SiF2 adsorbed on Ir(100)
functional: rev-vdW-DF2
adsorption-induced change in zero-point energy: 0.06 eV
q_Bader(ads): 0.59 e
ΔWF on adsorption, 1.19 nm² per adsorbate: 0.27 eV
highest-frequency harmonic mode of the adsorbate: 865 cm⁻¹

SiI₃N(C(CH₃)(NCH₃))(CH₃) adsorbate on Co–Si-terminated CoSi₂(110)
functional: rev-vdW-DF2
remark: a lower, chelated state may have been missed; some starts fell apart, so it may be short-lived
adsorption-induced change in zero-point energy: -0.01 eV
q_Bader(ads): -1.15 e
ΔWF on adsorption, 1.62 nm² per adsorbate: -0.57 eV
highest-frequency harmonic mode of the adsorbate: 3022 cm⁻¹

Al(Me-amd)(CH3)2 adsorbed on Al/Cu-terminated η2-CuAl(001) (axes b < c < a), Me-amd: N,N'-dimethylacetamidinate
functional: rev-vdW-DF2
adsorption-induced change in zero-point energy: 0.03 eV
q_Bader(ads): -1.61 e
ΔWF on adsorption, 1.23 nm² per adsorbate: -0.11 eV
highest-frequency harmonic mode of the adsorbate: 3014 cm⁻¹

SiHBr₃ on the Si-terminated ZrSi₂(021) surface (axes c < a < b)
functional: rev-vdW-DF2
adsorption-induced change in zero-point energy: -0.01 eV
q_Bader(ads): -0.08 e
ΔWF on adsorption, 0.92 nm² per adsorbate: -0.16 eV
highest-frequency harmonic mode of the adsorbate: 2116 cm⁻¹

SiF₂(CH₃)₂ on Pt(111)
functional: rev-vdW-DF2
adsorption-induced change in zero-point energy: -0.01 eV
q_Bader(ads): -0.02 e
ΔWF on adsorption, 1.29 nm² per adsorbate: 0.00 eV
highest-frequency harmonic mode of the adsorbate: 3029 cm⁻¹

Al(N(CH3)2)Cl2 adsorbed on Al/Cu-terminated θ-CuAl2(101)
functional: rev-vdW-DF2
adsorption-induced change in zero-point energy: 0.02 eV
q_Bader(ads): -0.28 e
ΔWF on adsorption, 1.41 nm² per adsorbate: 0.23 eV
highest-frequency harmonic mode of the adsorbate: 3015 cm⁻¹

Al(CH3CH(CH2)CH3)2(CH3) adsorbed on Al-terminated D023-ZrAl3(110)
functional: rev-vdW-DF2
remark: some starts fell apart, so it may be short-lived
adsorption-induced change in zero-point energy: 0.01 eV
q_Bader(ads): -1.02 e
ΔWF on adsorption, 2.45 nm² per adsorbate: -0.29 eV
highest-frequency harmonic mode of the adsorbate: 3019 cm⁻¹